Computed values

Crystal; Symmetry; System; Theory; Remark; Result; observed
BaPbLaPO6; F-43m, no. 216; -; DFT (PBEsol); -; "lattice parameter a 8.136 Å; density 7.529 g/cm3; avg. NN distance rNN 2.025 Å; smallest first-neighbour distance of phosphorus 1.734 Å; longest P bond length in the first coordination shell 1.734 Å"; -
BaPbGe2O6; P4/mmm, no. 123; -; r2SCAN meta-GGA; -; volume per atom 11.7 A^3/atom; -
Sr3Bi2O8; R-3m, no. 166; -; PET-MAD-S 1.6 (machine-learned potential); -; "elastic stiffness coefficient c11 102.2 GPa; elastic stiffness coefficient c12 45.94 GPa; elastic stiffness coefficient c13 64.70 GPa; elastic stiffness coefficient c33 205.5 GPa; elastic stiffness coefficient c44 -163.6 GPa"; -
GaAlB2N4; P3m1, no. 156; -; DFT (PBEsol); -; theoretical minimum direct band gap 2.859 eV; -
ZnN4H8Br2; C2/m; +2% biaxial strain in the (001) plane; r2SCAN meta-GGA; -; "lattice parameter a 9.494 Å; b lattice parameter 8.423 Å; length of lattice vector c 4.161 Å; density 3.012 g/cm3; avg. NN distance rNN 1.300 Å; smallest first-neighbour distance of bromine 2.521 Å"; -
InAlN2; Cm, no. 8; (100) biaxial strain, ε = +1.2%; PET-OMAD-S (machine-learned potential); -; "E_strain 3.662 meV per atom; mean in-plane stress σ∥ (positive = tensile) 3.751 GPa"; -
Ir4GeSi; R-3m, no. 166; -; optB86b-vdW; -; density of states within about 0.2 eV of the Fermi energy 0.884 states/eV per atom; -
BaAl2HfO6; R32, no. 155; -; AM05; -; theoretical minimum direct band gap 3.253 eV; -
FeNiCdZn; Pmm2, no. 25; +2.4% biaxial strain parallel to (001), zero out-of-plane strain; DFT (PBE); doubtful; E_strain 11.44 meV per atom; -
Ru (ruthenium metal); Fm-3m, no. 225; -; rev-vdW-DF2; -; "elastic stiffness coefficient c44 248.1 GPa; Poisson's ratio from the Hill-averaged bulk and shear moduli 0.259; longitudinal sound velocity vl (polycrystalline) 6.828 km s⁻¹; transverse sound velocity vt of the polycrystalline aggregate 3.896 km s⁻¹; ΘD (elastic) 540.5 K"; "Ru (P63/mmc): longitudinal speed of sound 6530 m/s, or 6.53 km/s; Ru (hcp, P63/mmc): Poisson's ratio 0.25 (298 K, annealed), transverse speed of sound 3740 m/s; Ru (hexagonal, P63/mmc): Debye temperature 600 K"
Sn4ZnTe5; I4/mmm; -; BLYP; -; ΔHf -0.26 eV/atom; -
Sr2MnFeO6; P4/mmm, no. 123; under +2.25% shear between [110] and [001]; LDA+U; -; "density of states within about 0.2 eV of the Fermi energy 0.208 states/eV per atom; spin polarization ratio near the Fermi energy 9.95 %; max. atomic spin moment ms 3.622 Bohr magnetons"; -
CsLiVO3; Cmcm; -; PBE+U; -; max. atomic spin moment ms 1.050 Bohr magnetons; -
Bi2Sb2S3Te2Se; -; isolated sheet; DFT (PBE); doubtful; ionization energy 5.09 eV; -
In3N2Sb; I-4m2, no. 119; -; DFT (PBE); -; density of states within about 0.2 eV of the Fermi energy 0.336 states/eV per atom; -
CeSnO4; C2/c, no. 15; -; DFT (PBEsol); -; "density 6.953 g/cm3; avg. NN distance rNN 2.081 Å; lattice parameter a 7.048 Å; b lattice parameter 11.02 Å; length of lattice vector c 5.175 Å; cell angle beta (conventional cell) 129.9 deg"; -